Simulation summary

## Au3Ag2In [P-6m2, No. 187], (11-20) slab, 5.9 Å film
r2SCAN meta-GGA results
mean NN distance: 2.699 Å
geometric slab thickness excluding atomic radii: 5.487 Å
shortest nearest-neighbor distance: 2.605 Å

## Ca4Mg [I4/m, No. 87], (110) slab, 20.3 Å film
r2SCAN meta-GGA results
mean NN distance: 3.453 Å
geometric slab thickness excluding atomic radii: 18.72 Å
shortest nearest-neighbor distance: 3.421 Å